ordered In0.5Al0.5P [P-4m2], Si atom occupying a P lattice site (SiP) / r2SCAN with HSE06 band edges (remark: this method missed its lab check) / lowest stable charge: -1 e
cubic Dy<sub>2</sub>O<sub>3</sub>, lead replacing dysprosium, lattice site of multiplicity 8 and Wyckoff letter a, bonded to 6 O, bond lengths averaging 2.28 Å / DD-RSH-CAM (remark: a charge may not be stable; this method missed its lab check) / lowest stable charge: -3 e
B-tantala, Co interstitial (Co_i) / DFT-HSE06 (remark: a lower state may be missing; a further charge may be stable; this method missed its lab check) / lowest stable charge: 0.00 e
arsenic selenide [C2/m], Au atom occupying an As lattice site (AuAs), on the 4i site with 3 Se neighbours at a mean 2.47 Å / DD-RSH-CAM (remark: a lower state may be missing; a further charge may be stable; this method missed its lab check) / lowest stable charge: -2 e
3C-gallium phosphide, F atom occupying a P lattice site (FP) / DFT-HSE06 (remark: a charge may not be stable; a further charge may be stable) / lowest stable charge: -2 e
ordered Mg0.25Zn0.75Se [P-43m], Si atom occupying a Se lattice site (SiSe), an ordered alloy / r2SCAN with HSE06 band edges (remark: a further charge may be stable; a charge may not be stable) / lowest stable charge: -2 e
HfO2 [P42/nmc], interstitial C / DD-RSH-CAM (remark: a lower state may be missing; this method missed its lab check) / lowest stable charge: -2 e
zincblende aluminum phosphide [F-43m], Re atom occupying an Al lattice site (ReAl) / DD-RSH-CAM (remark: a charge may not be stable) / lowest stable charge: -1 e
YAG (YAG) [Ia-3d], Ce atom occupying an Al lattice site (CeAl), on the 16a site with 6 O neighbours at a mean 1.92 Å / DD-RSH-CAM (remark: the carriers may be the host's own; a charge may not be stable; not checked against measurements) / lowest stable charge: -1 e
silicon carbodiimide nitride [Aea2], Cr atom occupying a Si lattice site (CrSi) / DFT-HSE06 (remark: the carriers may be the host's own; a charge may not be stable; this method missed its lab check) / lowest stable charge: -2 e
ferroelectric lithium niobate [R3c], Cd atom occupying a Nb lattice site (CdNb) / DFT-HSE06 (remark: a charge may not be stable; a further charge may be stable) / lowest stable charge: -3 e
cubic Y2O3 [Ia-3], In on Y's site, on the 8a site with 6 O neighbours at a mean 2.28 Å / DFT-HSE06 (remark: a further charge may be stable) / lowest stable charge: -2 e
c-boron nitride, Ir atom occupying a B lattice site (IrB) / r2SCAN with HSE06 band edges (remark: a charge may not be stable) / lowest stable charge: -2 e
2H-molybdenum ditelluride [P63/mmc], K atom occupying a Mo lattice site (KMo) / DFT-HSE06 (remark: a charge may not be stable; a further charge may be stable) / lowest stable charge: -2 e
rhombohedral bismuth telluride, Ni atom occupying a Bi lattice site (NiBi) / DFT-HSE06 (remark: a charge may not be stable; a further charge may be stable; this method missed its lab check) / lowest stable charge: -2 e
ordered In0.75Al0.25As [P-43m], Au atom occupying an Al lattice site (AuAl), an ordered alloy / r2SCAN+rVV10 with HSE06 band edges (remark: a charge may not be stable; a further charge may be stable) / lowest stable charge: -2 e
A-type lanthana, Mn interstitial (Mn_i) / DFT-HSE06 (remark: a lower state may be missing; a further charge may be stable; this method missed its lab check) / lowest stable charge: -5 e
cubic BAs [F-43m], interstitial Pt / r2SCAN with HSE06 band edges (remark: a lower state may be missing; a further charge may be stable) / lowest stable charge: 0.00 e
ordered Ga0.25Al0.75P [P-43m], Cr atom occupying a Ga lattice site (CrGa), an ordered alloy / DFT-HSE06 (remark: a charge may not be stable; this method missed its lab check) / lowest stable charge: -2 e
ordered GeSe0.25S0.75 [P-1], Rh atom occupying a Ge lattice site (RhGe), an ordered alloy, on the 2i site with 2 S + 1 Se neighbours at a mean 2.48 Å / DD-RSH-CAM (remark: a lower state may be missing; a charge may not be stable; a further charge may be stable) / lowest stable charge: -3 e
CuAu-ordered Ga₀.₅Al₀.₅As [P-4m2], substitutional bromine impurity at the arsenic site, ordered alloy / DD-RSH-CAM (remark: a charge may not be stable) / lowest stable charge: -2 e
InAl3P4 [P-43m], K on In's site, an ordered alloy / DFT-HSE06 (remark: a further charge may be stable) / lowest stable charge: -2 e
ordered Mg0.125Zn0.875Se [F-43m], Sb atom occupying a Mg lattice site (SbMg), an ordered alloy / DFT-HSE06 / lowest stable charge: 0.00 e
MgAl2O4 spinel [Fd-3m], interstitial Ni / DFT-HSE06 (remark: a lower state may be missing; a charge may not be stable; this method missed its lab check) / lowest stable charge: -2 e
tetragonal perovskite BTO, Pd interstitial (Pd_i) / DFT-HSE06 (remark: the perfect host is probably unstable at 0 K; a lower state may be missing; a further charge may be stable; this method missed its lab check) / lowest stable charge: 0.00 e
stibnite antimony sulfide, Cr atom occupying a Sb lattice site (CrSb), on the 4c site with 5 S neighbours at a mean 2.70 Å / r2SCAN+rVV10 with HSE06 band edges (remark: a further charge may be stable; a charge may not be stable; the carriers may be the host's own; this method missed its lab check) / lowest stable charge: -3 e
alpha-quartz GeO2 [P3121], Gd on Ge's site / DD-RSH-CAM (remark: a further charge may be stable; this method missed its lab check) / lowest stable charge: -1 e
luzonite Ga3AlAs4 [P-43m], Re on Ga's site, an ordered alloy / DD-RSH-CAM / lowest stable charge: -1 e
orthorhombic antimony triselenide [Pnma], Bi atom occupying a Se lattice site (BiSe), on the 4c site with 3 Sb neighbours at a mean 2.87 Å / DFT-HSE06 (remark: not checked against measurements) / lowest stable charge: -1 e
Al7BN8 [Cm], Sc atom occupying an Al lattice site (ScAl), an ordered alloy, on the 4b site with 4 N neighbours at a mean 1.90 Å / r2SCAN with HSE06 band edges (remark: a charge may not be stable; the carriers may be the host's own; a further charge may be stable) / lowest stable charge: -2 e